We ran HSE06 on r2SCAN geometries on a Ga atom (bonded to 6 O at 1.88 to 2.10 Å) in amorphous In-Ga-O with In:Ga = 1:5 (undefected host, quenched structure no. 4) (remark: such values missed their lab check; a learned potential made the glass) and found that its ⁷¹Ga QCC (C_Q) is 11.2 MHz. We ran DFT (r2SCAN) on a Ga atom (bonded to 3 O and 1 H; to 4 O without the defect; 1.69 Å from the defect) at an O vacancy holding one H (charge +1; as H on metal; the missing O was bonded to 3 Ga; nearest metals Ga at 1.7 Å, Ga at 1.8 Å, Ga at 2.6 Å, Ga at 3.3 Å and Ga at 3.4 Å) in amorphous Ga-Zn oxide (Ga:Zn = 5:1) (remark: such values missed their lab check; a learned potential made the glass; includes a lasting rearrangement of the glass) and found that its ⁷¹Ga QCC (C_Q) is -21.8 MHz and its EFG tensor asymmetry is 0.87. We ran DFT (r2SCAN) on a Ga atom (bonded to 4 O; 3.81 Å from the defect) at an O vacancy (charge +2; the missing O was bonded to 1 In, 2 Ga and 1 Zn; nearest metals In at 2.4 Å, Ga at 2.5 Å, Zn at 2.7 Å, Ga at 2.8 Å and Zn at 3.2 Å) in amorphous oxide with a metal composition of In:Ga:Zn = 1:4:1 (remark: such values missed their lab check; a learned potential made the glass; includes a lasting rearrangement of the glass) and found that its ⁷¹Ga QCC (C_Q) is 4.6 MHz and its EFG tensor asymmetry is 0.78. We ran DFT (r2SCAN) on a Ga atom (bonded to 5 O at 1.86 to 2.19 Å) in amorphous Ga2O3 (a-Ga2O3) (undefected host, quenched structure no. 6) (remark: such values missed their lab check; a learned potential made the glass) and found that its ⁷¹Ga QCC (C_Q) is 9.1 MHz and its EFG tensor asymmetry is 0.76.